Simulation summary

HSE06 with r²SCAN's spin-orbit shift run on 2D heterostructure platinum diselenide/ZrSeS finished: theoretical lower sheet's gap = 1.38 eV, theoretical upper sheet's gap = 1.74 eV
r²SCAN+rVV10 run on strontium metaniobate (101) deposited on cadmium diarsenide (110) finished: work of separation = 0.467 J/m², shortest distance across = 2.23 Å, interface dipole = 0.159 eV
HSE06 + SOC run on In0.0625Ga0.9375As0.5Sb0.5–gallium arsenide heterointerface, (001) orientation, at the in-plane lattice constant of In0.4375Ga0.5625As finished: electron barrier from the first layer into the second = -0.213 eV, hole barrier from the first layer into the second = 0.306 eV, theoretical first layer's gap = 0.713 eV, theoretical second layer's gap = 0.806 eV
r²SCAN+rVV10 run on F-43m SiGe(110) on C2/m ZnV2O6(001) finished: work of separation = 0.989 J/m², shortest distance across = 1.70 Å, interface dipole = 0.293 eV